Computed values

| Crystal | Space group | System | Theory | Remark | Result | lab value |
|---|---|---|---|---|---|---|
| rhombohedral bismuth(III) selenide | R-3m | I on the Se site (ISe) (3-fold site), 1 out of 21 | rVV10 | - | calculated maximum gap around the Fermi energy 0.233 eV; calculated HOMO-LUMO energy gap ΔE_HL 0.000 eV | undoped Bi2Se3 (tetradymite, R-3m): band gap 0.27 eV (298 K) |
| Mo₂W₂STe₇ | P1 | Bi on the Te site (BiTe) (site 6 of 7), 1 out of 14 | DFT-HSE06 | doubtful | calculated maximum gap around the Fermi energy 0.733 eV; net spin magnetisation per cell 0.000 μ_B; maximum local spin moment 0.001 μ_B | - |
| Ni₃Se₄O₁₀Cl₂ | C2/m | Ga on the Se site (GaSe), 1 out of 8 | r2SCAN+rVV10 | not the ground state | calculated maximum gap around the Fermi energy 1.663 eV; calculated HOMO-LUMO energy gap ΔE_HL 0.145 eV | - |
| Ga₃In₅P₈ | R3m | - | DFT-PBEsol | - | calculated maximum gap around the Fermi energy 0.592 eV; calculated HOMO-LUMO energy gap ΔE_HL 0.592 eV | - |
| BiLuO₄ | C2/c | neutral He at an interstitial site (Heᵢ), 24 atoms per supercell | HISS | - | calculated maximum gap around the Fermi energy 3.311 eV; calculated HOMO-LUMO energy gap ΔE_HL 3.119 eV | - |
| BaBi2F12 | P-1 | neutral F vacancy (site 5 of 6), 30-atom cell | r2SCAN+rVV10 | doubtful: a label or description may not fit the structure that was computed | calculated maximum gap around the Fermi energy 3.523 eV; calculated HOMO-LUMO energy gap ΔE_HL 0.751 eV | - |
| BiSeBr | - | neutral Bi-on-Br antisite in a sheet, 36-atom cell | sX-LDA | - | calculated maximum gap around the Fermi energy 0.905 eV; calculated HOMO-LUMO energy gap ΔE_HL 0.905 eV; net spin magnetisation per cell 2 μ_B | - |
| Zn₃Cd₂Te₅ | Cm | - | r2SCAN+rVV10 | - | calculated maximum gap around the Fermi energy 1.359 eV; calculated HOMO-LUMO energy gap ΔE_HL 1.359 eV | Cd0.4Zn0.6Te (alloy, zincblende, F-43m): optical gap 1.7 eV (film, direct, thermally evaporated, annealed at 400 C in Ar, UV-VIS-NIR spectroscopy) |
| NbTa₃K₄O₁₂ | Im-3m | neutral O interstitial (Oᵢ), 40 atoms per supercell | DD-RSH-CAM | - | calculated maximum gap around the Fermi energy 4.093 eV; calculated HOMO-LUMO energy gap ΔE_HL 4.093 eV | - |
| Ga₅InP₆ | Pm | neutral Ga vacancy (VGa) (site 2 of 5), 24 atoms per supercell | r2SCAN+D3(BJ)-ATM | doubtful: the moment doesn't fit the electron count, so bands are partly filled on this k-mesh | calculated maximum gap around the Fermi energy 1.036 eV; calculated HOMO-LUMO energy gap ΔE_HL 0.000 eV | - |
| titanium(IV) sulfide (TiS₂) | I4₁/amd | - | DFT-HSE06 | - | calculated maximum gap around the Fermi energy 0.228 eV; calculated HOMO-LUMO energy gap ΔE_HL 0.228 eV | TiS2 (1T, P-3m1): band gap 0.17 eV |
| LuYO₃ | Cm | N on the O site (NO) (site 7 of 9), 1 out of 18 | DFT-HSE06 | - | calculated maximum gap around the Fermi energy 2.735 eV; calculated HOMO-LUMO energy gap ΔE_HL 2.255 eV; net spin magnetisation per cell 1 μ_B; maximum local spin moment 0.714 μ_B | - |
| NbAlSrO₅ | C2/c | - | HLE17 | - | calculated maximum gap around the Fermi energy 3.293 eV; calculated HOMO-LUMO energy gap ΔE_HL 3.293 eV | - |
| GaInP₂ | P1 | - | r2SCAN+D3(BJ)-ATM | - | calculated maximum gap around the Fermi energy 1.535 eV; calculated HOMO-LUMO energy gap ΔE_HL 1.535 eV | Ga0.5In0.5P (alloy, F-43m): band gap 1.9 eV (298 K, direct, random alloy (disordered Ga/In)) |
| tetragonal SrHfO3 | I4/mcm | Cd substituting for Sr, 1 in 8 | DFT-HSE06 | - | calculated maximum gap around the Fermi energy 5.091 eV | undoped SrHfO3 (cubic perovskite, Pm-3m): band gap 6.1 eV |
| rhombohedral Bi2Te3 | R-3m | - | rVV10 | - | calculated maximum gap around the Fermi energy 0.259 eV; calculated HOMO-LUMO energy gap ΔE_HL 0.259 eV | band gap 0.13 eV (tetradymite-type, 300 K) |
| GaLaOSe₂ | Pca2₁ | Zn on the Ga site (ZnGa), 1 out of 8 | DFT-r2SCAN | - | calculated maximum gap around the Fermi energy 2.095 eV; calculated HOMO-LUMO energy gap ΔE_HL 0.000 eV | - |
| K₂H₆SnO₆ | R-3 | - | M06-SX | - | calculated maximum gap around the Fermi energy 6.144 eV; calculated HOMO-LUMO energy gap ΔE_HL 6.144 eV | - |
| NbLi₅O₅ | C2/c | neutral O vacancy (VO) (site 2 of 3), 44 atoms per supercell | DD-r2SCANH | - | calculated maximum gap around the Fermi energy 3.491 eV; calculated HOMO-LUMO energy gap ΔE_HL 3.449 eV | - |
| Cd₅PbS₃Te₃ | Cm | neutral S antisite on the Te site (STe) (next to 4 Cd), 36 atoms per supercell | r2SCAN+rVV10 | - | calculated maximum gap around the Fermi energy 1.332 eV; calculated HOMO-LUMO energy gap ΔE_HL 1.332 eV | - |
| SnAgLa₃S₇ | P6₃ | - | GW (G0W0 from r2SCAN) | - | calculated maximum gap around the Fermi energy 3.612 eV; calculated HOMO-LUMO energy gap ΔE_HL 3.612 eV | - |
| Zn₈S₅Se₃ | R3m | - | MN15 | - | calculated maximum gap around the Fermi energy 3.959 eV; calculated HOMO-LUMO energy gap ΔE_HL 3.959 eV | - |
| potassium hexachlorocadmate (K₄CdCl₆) | R-3c | neutral Cd interstitial (Cdᵢ), 44 atoms per supercell | DFT-HSE06 | doubtful | calculated maximum gap around the Fermi energy 2.892 eV | - |
| selenium monosulfide (SeS) | P1 | - | GW (G0W0 from r2SCAN) | - | calculated maximum gap around the Fermi energy 1.973 eV; calculated HOMO-LUMO energy gap ΔE_HL 1.973 eV | - |
| RuSi15Ge16 | I-43m | - | B1WC | - | calculated maximum gap around the Fermi energy 1.259 eV; calculated HOMO-LUMO energy gap ΔE_HL 1.259 eV | - |
| K₂FrF₃ | P-3m1 | Cl on the F site (ClF) (next to 6 K), x_Cl = 16.7% | DFT-HSE06 | - | calculated maximum gap around the Fermi energy 5.623 eV; calculated HOMO-LUMO energy gap ΔE_HL 5.623 eV | - |
| ZnCd₄Te₅ | Cm | neutral Cd vacancy (VCd) (site 4 of 4), 30 atoms per supercell | DFT-PBEsol | - | calculated maximum gap around the Fermi energy 0.825 eV; calculated HOMO-LUMO energy gap ΔE_HL 0.000 eV | Cd0.8Zn0.2Te (alloy, F-43m): optical gap 1.57 eV (300 K, transmission cut-on energy, optical transmission) |
| W2S3Te | - | V substituting for W (next to 5 S and 1 Te) in a sheet, 1 in 12 | DFT-HSE06 | - | calculated maximum gap around the Fermi energy 0.926 eV; calculated HOMO-LUMO energy gap ΔE_HL 0.437 eV; net spin magnetisation per cell 1 μ_B; maximum local spin moment 0.951 μ_B | - |
| BiAuCs₂ | Cmcm | - | PBEsol0 | - | calculated maximum gap around the Fermi energy 2.010 eV; calculated HOMO-LUMO energy gap ΔE_HL 2.010 eV | - |
| Pt₅Nb₄Ge₅ | C2 | neutral Pt vacancy (VPt) (7-fold site), 28 atoms per supercell | DFT-HSE06 | - | calculated maximum gap around the Fermi energy 0.945 eV; calculated HOMO-LUMO energy gap ΔE_HL 0.945 eV | - |
| LaAlGeO5 | C2/c | N substituting for O (3-fold site), 1 in 20 | DD-r2SCANH | - | calculated maximum gap around the Fermi energy 4.385 eV; calculated HOMO-LUMO energy gap ΔE_HL 4.385 eV; net spin magnetisation per cell 1 μ_B; maximum local spin moment 0.681 μ_B | - |
| GeSi₇ | Pmma | - | evGW0@PBEsol | - | calculated maximum gap around the Fermi energy 0.741 eV; calculated HOMO-LUMO energy gap ΔE_HL 0.741 eV | - |